DFT results

a-SiO₂ terminated by OH at an areal density of 4.1 nm⁻², band of the bend of OH bonded to Si (mixed with the Si-O stretch of OH bonded to Si; motion of the slab's own bonds; the higher in wavenumber of 2 such; one mode per cell) at the reacting site before the step O-H* + SiHCl3 → O-SiHCl2* + HCl, 1.5 nm² cell; GGA-PBEsol (remark: such values missed their lab check in r2SCAN+rVV10; one small patch, and a learned potential made the glass; less sure, as it couples to atoms that were held); harmonic wavenumber 852 1/cm
glassy InGaZnO₄, Zn atom (bonded to 4 O at 1.87 to 2.15 Å), defect-free, quenched sample 1; LAK on r²SCAN geometries (remark: such values missed their lab check; a learned potential made the glass); electric quadrupole interaction constant C_Q(⁶⁷Zn) 33.1 MHz
c-Si, Pt at a substitutional site, net spin 0 μB at charge 0 and 1 μB at charge -1; r²SCAN (remark: the spin is unsure; such values missed their lab check); E_rel (q = 0, from the q = -1 geometry) 0.13 eV; HR factor, q = 0, starting at the q = -1 geometry 8.5; effective vibrational quantum ħΩ at charge 0 along the generalized coordinate Q between charge states 0 and -1 15 meV; E_rel (q = -1, from the q = 0 geometry) 0.10 eV; HR factor, q = -1, starting at the q = 0 geometry 8.4; effective vibrational quantum ħΩ at charge -1 along the generalized coordinate Q between charge states 0 and -1 12 meV
neutral Rb atom interacting with a neutral Os atom in vacuum, lowest electronic state found, relative to the separate atoms; scalar-relativistic LDA (remark: not checked against measurements); potential energy of interaction with the atoms 0.8 Å apart 589.1 eV; potential energy of interaction with the atoms 0.9 Å apart 361.4 eV; potential energy of interaction with the atoms 1 Å apart 224.2 eV